monoclinic ZrO2 in P2_1/c, N(O)–Cl(O) center, charge -1, spin 1/2, on the O site with 4 Zr at a mean 2.21 Å and the O site with 3 Zr at a mean 2.09 Å, about C1 symmetry, nucleus: Cl with 3 Zr at 2.42 to 2.63 Å, 2 O at 2.63 to 2.69 Å and 1 N at 2.70 Å, part of the defect, 2.42 Å from the atom with the most spin / r2SCAN on HSE06 geometries (remark: the isotropic part lacks core polarization; in a test radical the isotropic part was over 25% off the all-electron value) / isotropic part of the ³⁵Cl hyperfine interaction -2.10 MHz / axial part b of the chlorine-35 hyperfine interaction (where A∥ = a + 2b) -0.25 MHz
MoCl5* → MoCl4* + Cl* on Mo-precovered, Si-terminated Mo3Si(110) (17.7 Mo/nm²), 1.35 nm² cell / rev-vdW-DF2 (remark: this method missed its lab check on clean surfaces' barriers; an adsorbed state may be short-lived; it may split as it lands; a reactant or product has no intact minimum; further bonds break past the saddle) / activation barrier relative to the adsorbed reactant 0.06 eV
iodine-doped 2H-MoS2 (P63/mmc) at a doping concentration of 2.3×10²¹ cm⁻³ (6.25% of S sites), bulk layered crystal, periodic array of neutral dopants, at the undoped r2SCAN+rVV10 lattice, no spin-orbit coupling / LAK on r2SCAN+rVV10 geometries (remark: not checked against measurements) / electron Fermi energy (E_F − E_c) with the donors replaced by host atoms and their electrons compensated by jellium 0.183 eV
clean (001) surface of monoclinic HfO2, ordered monolayer of the alcohol C10H5F17O (R-OH → RO* + H*, R = 1H,1H,2H,2H-perfluorodecyl, H* on a surface anion), 3.79 molecules per nm², 1 per cell / rev-vdW-DF2 / count of tail torsion angles in the gauche state 0 per cell / average number of bonds anchoring the adsorbate to the surface 2 per molecule / mean d(O_mol–Hf_surf) 2.17 Å
Ta5N6 in P63/mcm, Ru migration by the interstitial mechanism / r2SCAN / q_Bader(Ru) at the transition state 0.37 e / local magnetic moment on Ru in the transition state 0 μ_B / saddle-point relaxation volume 16.1 Å^3 / minimum Ru-N distance at the transition state 1.95 Å
GaN, V(Ga)–O(N) center, net spin 2 μB at charge 0 and 1 μB at charge -1 / HISS + one-dimensional multiphonon theory with HSE06 coupling (remark: the spin is unsure; from an extrapolated curve; other routes probably dominate; such values missed their lab check badly, and real capture can be far faster) / electron-capture cross section of the 0 charge state at 300 K, direct multiphonon process 1.6e-24 cm² / σ_p(T = 300 K) for direct multiphonon capture of a hole at a defect of charge -1 1.5e-18 cm²
In-Ga-O in the amorphous phase (In:Ga at. ratio 1:5), H atom (of a hydroxyl; nearest O at 0.983 and 1.76 Å; its O has Ga at 1.83 Å (which has 4 O)) at interstitial H (charge -1; as a hydroxyl; nearest metals Ga at 2.3 Å, Ga at 2.5 Å, Ga at 2.6 Å, Ga at 2.7 Å and Ga at 2.7 Å) / r2SCAN (remark: such values missed their lab check, which had only other elements; a learned potential made the glass; metals trap two of the electrons, and in HSE06 such forms are almost never as stable as charge +1; includes a lasting rearrangement of the glass) / ²H quadrupole coupling constant C_Q 0.230 MHz / asymmetry η_Q of the quadrupole coupling tensor 0.05
yttrium aluminum garnet (Al5Y3O12), point defect K(Y), with the pure elements as reservoirs / HSE06 (remark: a hybrid suits this metal reservoir poorly; not checked against measurements) / energy of defect formation with the Fermi level at the gap centre 7.56 eV / most stable charge state with the Fermi level at midgap -2 e / E_f(q = +1, E_F = E_VBM) 10.76 eV / E_f(q = 0, E_F = E_VBM) 11.33 eV / E_f(q = -1, E_F = E_VBM) 12.43 eV / E_f(q = -2, E_F = E_VBM) 13.84 eV